The (100) face of AuTa$_5$ [Cmmm] (film thickness 5.1 Å) was studied in HSE (remark: doubtful: it includes the strain energy of another functional's geometry), where its surface energy per unit area equals 2.8 J/m2.
A neutral Zr-on-Ta antisite in ZrTaNb2 [P4/mmm] (32-atom cell) was studied in GGA-PBEsol, where its DOS within ~0.4 eV of E$_F$ equals 1.469 states/eV per atom.
MnCuRbTeS [C222$_1$] was studied in r²SCAN (remark: not the ground state; doubtful), where its conduction-band effective mass equals 1.20 m_0.
Within MACE-MPA-0 (machine-learned potential), $\mathrm{Zn_{Al}}$ in Al$_4$Fe$_2$Sc [I4/mmm] (on 1 of 16 sublattice sites) is found to have a substitution energy of 0.3 eV.
A neutral In vacancy in MgIr2In [Fm-3m] (32-atom cell) was studied in r²SCAN, where its DOS within ~0.4 eV of E$_F$ equals 0.533 states/eV per atom.
Within WC, the (010) surface of InAlPAs [Cm] (8.2 Å film) is found to have an ionization energy of 5.3 eV.
Within r²SCAN, $\mathrm{Se_{P}}$ (site 4 of 6) in Al$_2$GaP$_3$ [Pm] (on 1 of 12 sublattice sites) is found to have a length of lattice vector a of 6.715 Å, a b-axis lattice constant of 3.891 Å, a lattice constant c of 9.479 Å, an average distance from the dopant site to its 4 nearest neighbors of 2.536 Å and an atomic volume change ΔΩ/Ω$_0$ of 0.853 %.
Within HSE03, Cd$_6$Se$_5$Te [Pm] is found to have a computed widest gap in the density of states around E$_F$ of 1.013 eV and a computed ε(lowest unoccupied) − ε(highest occupied) of 1.013 eV.
Within r2SCAN+SOC, Rh$_2$TiHfSi$_2$ [Pmn2$_1$] is found to have an E$_{form}$ of -1.1 eV atom⁻¹.
Within GGA-PBEsol, the (110) face of ZnCuAs [F$\bar{4}$3m] (film thickness 8.1 Å) is found to have a surface energy per unit area of 0.9 J/m2.
The (100) face of Ga$_5$Mn$_2$ [P4/mbm] (film thickness 8.7 Å) was studied in GGA-PBEsol, where its surface energy per unit area equals 1.3 J/m2.
The (101) face of VTiGe [P4/nmm] (film thickness 9.5 Å) was studied in vdW-DF-cx, where its vacuum work function equals 3.3 eV.